{"compound": "tetragonal Mn1 N2 Pb2", "space_group": "#139", "method": "PBEsol", "density of states within about 0.2 eV of the Fermi energy [states/eV per atom]": 0.246, "maximum site-projected spin moment [μ_B]": 3.063}
{"compound": "hexagonal N2 Nb1 Ta1", "space_group": "#187", "method": "PBE", "density of states within about 0.2 eV of the Fermi energy [states/eV per atom]": 0.538}
{"compound": "Al1 Bi1 Mn1 Te4", "system": "sheet", "method": "PBE", "remark": "doubtful", "density of states within about 0.2 eV of the Fermi energy [states/eV per atom]": 0.136, "spin polarization near EF [%]": 72.98}
{"compound": "orthorhombic Nb1 O4 V1", "space_group": "#65", "system": "ε_biax = +2% in the (100) plane", "method": "PBE", "density of states within about 0.2 eV of the Fermi energy [states/eV per atom]": 0.611, "spin polarization near EF [%]": 91.14, "maximum site-projected spin moment [μ_B]": 1.693, "E_strained − E_unstrained [meV/atom]": 11.54, "mean in-plane stress σ∥ (positive = tensile) [GPa]": 7.920}
{"compound": "orthorhombic Ba2 Se3 Te3 Zr2", "space_group": "#38", "method": "LDA", "density of states within about 0.2 eV of the Fermi energy [states/eV per atom]": 0.238}
{"compound": "LaNbC2", "space_group": "P4/mmm", "system": "on the lattice of ScNbC2", "method": "PBE", "density of states within about 0.2 eV of the Fermi energy [states/eV per atom]": 0.272, "average Fermi velocity [10⁵ m/s]": 5.224}
{"compound": "rhombohedral Ge1 Sb2 Te4", "space_group": "#166", "system": "ε_biax = -1% in the (0001) plane", "method": "WC", "remark": "doubtful", "density of states within about 0.2 eV of the Fermi energy [states/eV per atom]": 0.333}
{"compound": "rock-salt HfN", "method": "PBEsol+SOC", "density of states within about 0.2 eV of the Fermi energy [states/eV per atom]": 0.298, "average Fermi velocity [10⁵ m/s]": 10.89}
{"compound": "InGa3AlNAs4", "space_group": "Cm", "method": "PBEsol", "density of states within about 0.2 eV of the Fermi energy [states/eV per atom]": 0.045}
{"compound": "rhombohedral In2 N1 Sb1", "space_group": "#160", "method": "r2SCAN", "density of states within about 0.2 eV of the Fermi energy [states/eV per atom]": 0.305}
{"compound": "rhombohedral Mn1 Se3 Sn1", "space_group": "#146", "system": "+2% [0001] uniaxial strain", "method": "PBEsol", "density of states within about 0.2 eV of the Fermi energy [states/eV per atom]": 0.408, "spin polarization near EF [%]": 8.63, "maximum site-projected spin moment [μ_B]": 3.927}
{"compound": "cubic In2 Li1 Rh1", "space_group": "#225", "method": "rSCAN", "density of states within about 0.2 eV of the Fermi energy [states/eV per atom]": 0.353, "average Fermi velocity [10⁵ m/s]": 9.489}